HSE06 run on KNbO3 (space group R-3), (10-11) surface, 9.1 Å film finished: VBM depth below vacuum = 6.93 eV
HSE06 run on tin(II) oxide (SnO) (space group P212121, No. 19), (010) slab, 5.4-Å-thick slab finished: VBM depth below vacuum = 5.72 eV; vs lab value: SnO (P4/nmm): ionisation energy 4.65 eV (film, p-type, measured in air, photoelectron spectroscopy in air)
HISS run on Mg2SiO4 (space group Fddd), (001) surface, 8.1 Å film finished: VBM depth below vacuum = 8.56 eV
HSE06 run on Sb4Se3Te3, Si substituting for Sb (site 2 of 4) in a sheet, 1 in 8 (remark: doubtful) finished: VBM depth below vacuum = 5.08 eV